First-principles data

Calculations on CaEuNCl (R3m, No. 160) with r²SCAN yield a ⟨q_Bader⟩(Ca) of 1.45 e, a ⟨q_Bader⟩(Eu) of 1.36 e, a ⟨q_Bader⟩(N) of -1.95 e and a ⟨q_Bader⟩(Cl) of -0.87 e.
Calculations on Nb3VGa2C2 (P3m1) with r²SCAN yield a ⟨q_Bader⟩(Nb) of 1.25 e, a ⟨q_Bader⟩(V) of 1.25 e, a ⟨q_Bader⟩(Ga) of -0.66 e and a ⟨q_Bader⟩(C) of -1.84 e.
With r²SCAN, we obtain for SrZn3 (Pnma) a ⟨q_Bader⟩(Sr) of 1.35 e and a ⟨q_Bader⟩(Zn) of -0.45 e.
Calculations on Ca2Cu2In (Cmmm) with r²SCAN yield a ⟨q_Bader⟩(Ca) of 1.34 e, a ⟨q_Bader⟩(Cu) of -0.83 e and a ⟨q_Bader⟩(In) of -1.01 e.